r2SCAN+rVV10 gives the band of the Si-O stretch of OH bonded to Si (mixed with the bend of OH bonded to Si; motion of the slab's own bonds; 6 modes per cell) at the reacting site before the step O-H* + SiMe2(NMe2)2 → O-SiMe2(NMe2)* + HNMe2 on SiO₂(101) (α-cristobalite, 4.9 single silanols/nm²) (1.6 nm² cell) (remark: such values missed their lab check in r2SCAN+rVV10) an intensity-weighted band center in the harmonic approximation of 916 cm^-1 and a harmonic wavenumber ν̃ of the deuterated analogue (D instead of H) of 879 cm^-1. PBEsol ΔSCF on r2SCAN geometries gives a complex of a barium-on-hafnium substitution and an oxygen vacancy in m-hafnium(IV) oxide (charge -2, on the O site with 3 Hf at 2.04 to 2.14 Å, atom: O with 2 Hf at 1.94 to 2.04 Å and 1 Ba at 2.39 Å, 2.4 Å from the defect) (remark: such values missed their lab check) a ΔE_B(O 1s) relative to the same site in the perfect lattice of -1.05 eV and an O 1s binding energy minus its site-averaged value in the defect-free lattice of -1.29 eV.